DFT results

tetragonal Cu4TeSeS2 (space group I-4, No. 82) by r²SCAN => average volume of copper atoms by Bader partitioning 13.8 Å^3, average volume of tellurium atoms by Bader partitioning 31.1 Å^3, average volume of selenium atoms by Bader partitioning 25.9 Å^3, average volume of sulfur atoms by Bader partitioning 22.5 Å^3
hexagonal YbMg2Cu9 (space group P63/mmc, No. 194) by r²SCAN => average volume of ytterbium atoms by Bader partitioning 15.4 Å^3, average volume of magnesium atoms by Bader partitioning 6.3 Å^3, average volume of copper atoms by Bader partitioning 15.8 Å^3
rhombohedral ZnMn4O8 (space group R-3m, No. 166) by r2SCAN+U => average volume of zinc atoms by Bader partitioning 9.3 Å^3, average volume of manganese atoms by Bader partitioning 7.5 Å^3, average volume of oxygen atoms by Bader partitioning 13.5 Å^3
tetragonal La5Ni2Ge (space group I4/mcm, No. 140) by r²SCAN => average volume of lanthanum atoms by Bader partitioning 26.2 Å^3, average volume of nickel atoms by Bader partitioning 23.9 Å^3, average volume of germanium atoms by Bader partitioning 34.2 Å^3
monoclinic La4RhIrSe2 (space group P2/m, No. 10) by r2SCAN+rVV10 => average volume of lanthanum atoms by Bader partitioning 22.4 Å^3, average volume of rhodium atoms by Bader partitioning 30.5 Å^3, average volume of iridium atoms by Bader partitioning 32.2 Å^3, average volume of selenium atoms by Bader partitioning 33.4 Å^3
rhombohedral K4Y3NpS8 (space group R-3m, No. 166) by r2SCAN+rVV10 => average volume of potassium atoms by Bader partitioning 20.7 Å^3, average volume of yttrium atoms by Bader partitioning 14.6 Å^3, average volume of neptunium atoms by Bader partitioning 20.9 Å^3, average volume of sulfur atoms by Bader partitioning 33.3 Å^3
SrLaAl4 (space group F-43m) by r²SCAN => average volume of strontium atoms by Bader partitioning 18.8 Å^3, average volume of lanthanum atoms by Bader partitioning 24.7 Å^3, average volume of aluminum atoms by Bader partitioning 23.4 Å^3
orthorhombic Ni2ZnP (space group Pnma, No. 62) by r²SCAN => average volume of nickel atoms by Bader partitioning 11.2 Å^3, average volume of zinc atoms by Bader partitioning 11.6 Å^3, average volume of phosphorus atoms by Bader partitioning 13.7 Å^3
LaRhPd2Ga4 (space group R-3m) by r²SCAN => average volume of lanthanum atoms by Bader partitioning 23.8 Å^3, average volume of rhodium atoms by Bader partitioning 16.7 Å^3, average volume of palladium atoms by Bader partitioning 19.9 Å^3, average volume of gallium atoms by Bader partitioning 15.6 Å^3
tetragonal Rh2IrGa3 (space group P4/mmm, No. 123) by r²SCAN => average volume of rhodium atoms by Bader partitioning 16.2 Å^3, average volume of iridium atoms by Bader partitioning 18.1 Å^3, average volume of gallium atoms by Bader partitioning 10.5 Å^3
orthorhombic AgAuTe2 (space group Immm, No. 71) by r2SCAN+rVV10 => average volume of silver atoms by Bader partitioning 19.9 Å^3, average volume of gold atoms by Bader partitioning 22.9 Å^3, average volume of tellurium atoms by Bader partitioning 31.4 Å^3
tetragonal SrEuNiO2Br2 (space group I4mm, No. 107) by r2SCAN+U => average volume of strontium atoms by Bader partitioning 17.0 Å^3, average volume of europium atoms by Bader partitioning 18.3 Å^3, average volume of nickel atoms by Bader partitioning 9.9 Å^3, average volume of oxygen atoms by Bader partitioning 12.5 Å^3, average volume of bromine atoms by Bader partitioning 33.6 Å^3
monoclinic Ti3Zn2Al4 (space group C2/m, No. 12) by r²SCAN => average volume of titanium atoms by Bader partitioning 12.1 Å^3, average volume of zinc atoms by Bader partitioning 20.8 Å^3, average volume of aluminum atoms by Bader partitioning 15.4 Å^3
tetragonal CaLaAlO4 (space group I4mm, No. 107) by r²SCAN => average volume of calcium atoms by Bader partitioning 11.6 Å^3, average volume of lanthanum atoms by Bader partitioning 17.2 Å^3, average volume of aluminum atoms by Bader partitioning 3.1 Å^3, average volume of oxygen atoms by Bader partitioning 13.2 Å^3
La3Ag4Au2 (space group C2/m) by r²SCAN => average volume of lanthanum atoms by Bader partitioning 22.9 Å^3, average volume of silver atoms by Bader partitioning 23.9 Å^3, average volume of gold atoms by Bader partitioning 28.1 Å^3
rhombohedral La3YNi8 (space group R3m, No. 160) by r²SCAN => average volume of lanthanum atoms by Bader partitioning 19.5 Å^3, average volume of yttrium atoms by Bader partitioning 14.5 Å^3, average volume of nickel atoms by Bader partitioning 14.9 Å^3